Computed values

At the GGA-PBEsol level, Ba2LaO6Sb (R-3) shows a magnetic moment of 0.00 Bohr magnetons per atom. At the r²SCAN level, BaIrSb (I41md) shows a magnetic moment of 0.00 Bohr magnetons per atom. According to r²SCAN, Al3BeScZr (R-3m) (remark: the magnetic order is undecided) has a magnetic moment of 0.05 Bohr magnetons per atom. According to r²SCAN+rVV10, Cs2CdTe2 (Ibam) has a magnetic moment of 0.00 Bohr magnetons per atom. According to r²SCAN, BaO6RaSn2 (Fm-3m) has a magnetic moment of 0.00 Bohr magnetons per atom. At the r²SCAN+D4 level, BrFHg (Pmmn) shows a magnetic moment of 0.00 Bohr magnetons per atom. According to HSE, elpasolite F6InK2Na has a magnetic moment of 0.00 Bohr magnetons per atom. According to r²SCAN, CsNbN2 (I-42d) has a magnetic moment of 0.00 Bohr magnetons per atom.